{"formula": "Np₃CsO₉", "sg": "P6/mmm", "xc": "HSE06 hybrid DFT", "computed least direct gap [eV]": 2.44}
{"formula": "In₂Mg₃La", "sg": "C2/m", "xc": "r2SCAN meta-GGA", "resistivity times mean free path along worst axis [×10⁻¹⁶ Ω m²]": 60.1}
{"formula": "TlSr₄Sb₃O", "sg": "I4/mcm", "xc": "r²SCAN+rVV10", "absorption of a small sphere in water (400 to 700 nm) [μm²/μm³]": 13, "absorption of a small sphere in water (700 to 1350 nm) [μm²/μm³]": 3.4}
{"formula": "U₂AcRb₃Te₆", "sg": "C2/m", "xc": "r²SCAN+rVV10", "nearest neighbours (U–Te) [Å]": 3.21, "nearest neighbours (Ac–Te) [Å]": 3.32, "nearest neighbours (Rb–Te) [Å]": 3.59}
{"formula": "C₂₆H₂₀B₂Br₂N₄O₄", "sg": "P1̄", "xc": "r²SCAN+rVV10 shifted to the HSE06 gap", "computed onset above band gap [eV]": 0.04, "onset of direct absorption at 10 per μm [eV]": 2.86, "direct absorption at 589 nm [per μm]": 1.1, "efficiency of an ideal solar cell 0.5 μm thick by direct absorption [%]": 21.8}
{"formula": "Au₄Cu₃Mn", "sg": "Pmma", "xc": "r2SCAN meta-GGA", "volume [Å³ per atom]": 15.0}
{"formula": "CuBaCl₃", "sg": "P2₁/c", "xc": "r²SCAN+rVV10 shifted to the HSE06 gap", "onset of direct absorption at 1 per μm [eV]": 4.74, "computed onset above band gap [eV]": 0.26, "onset of direct absorption at 10 per μm [eV]": 5.05, "direct absorption at 589 nm [per μm]": 0.00, "efficiency of an ideal solar cell 0.5 μm thick by direct absorption [%]": 0.0}
{"formula": "MgLaGeF", "sg": "P4/nmm", "xc": "r2SCAN meta-GGA", "distance to the next valence band [eV]": 0.00}